We ran r2SCAN ΔSCF on r2SCAN+rVV10 geometries on a surface Zr atom (bonded to 6 O, and to N of the adsorbate; 1.0 Å below the adsorbate-free surface's top heavy atom; one of 3 alike) beside the adsorbed product of the step Hf(NEtMe)4 → Hf(NEtMe)3* + NEtMe* on bare m-ZrO₂(1̄11) surface (surface concentration Γ = 0.75 nm⁻²) (remark: its lab check passed, but had no case like this; its calibration, in a metal, may not carry over; the product may have lower forms; less sure for a transition metal in a compound) and found that its Zr 3d5/2 XPS binding energy referred to the vacuum level of the surface before adsorption and calibrated to a single measured peak is 186.65 eV.